Simulation summary

When the (110) facet of niobium monoarsenide (I4$_{1}$md, no. 109) (4.9 Å thin film) is calculated with DFT-PBEsol, the surface energy is 1.80 J/m2.

When In replacing Sn (site 1 of 2) in CdZnSn$_{2}$O$_{6}$ (R3, no. 146) (site fraction 1/8) is calculated with DFT-PBE, the calculated widest gap near the Fermi level is 1.222 eV and the calculated gap between filled and empty levels is 0.000 eV.